{"formula": "bare (0001)-oriented cobalt surface", "case": "surface Co atom (bonded to H and 9 Co; level with the adsorbate-free surface's top heavy atom; one of 4 alike) beside reacted SiH2Cl2 (split into Cl2Si (on Co) and 2 × H (on Co)), surface concentration Γ = 1.19 nm⁻²", "xc": "RPBE ΔSCF on r2SCAN+rVV10 geometries", "remark": "its lab check passed, but had no case like this; other products may be lower; about the mean of a spin-split line", "Co 2p3/2 core-level shift with respect to the substrate line [eV]": -0.13}
{"formula": "bare CoSi2(111), ending in a Si-Co-Si trilayer", "case": "Co atom (in C4CoO4; bonded to 4 C, and to Si of the surface; Co-C 1.76 to 1.83 Å, Co-surface Si 2.46 Å) of reacted Co2(CO)8 (split into 2 × C4CoO4 (on Co and Si)), coverage 0.91 per nm²", "xc": "RPBE ΔSCF on r2SCAN+rVV10 geometries", "remark": "its lab check passed, but had no case like this; other products may be lower; less sure for a transition metal in a compound", "Co 2p3/2 core-level shift with respect to the substrate line [eV]": 1.63}